Computed values

| Compound | Case | Functional | Remark | Zero-point correction to the solution energy at the most stable site (from triplet O2 gas) [eV] |
|---|---|---|---|---|
| additional O atom in a-Ti<sub>42</sub>Si<sub>8</sub>N<sub>50</sub> | mean over cells | r2SCAN | not checked against measurements; a learned potential made the glass | 0.04 |
| additional O atom in a-Ta<sub>50</sub>C<sub>25</sub>N<sub>25</sub> | mean over cells | r2SCAN | not checked against measurements; a most stable site has a host atom moved to another place, and a lower one may have been missed; a learned potential made the glass | 0.03 |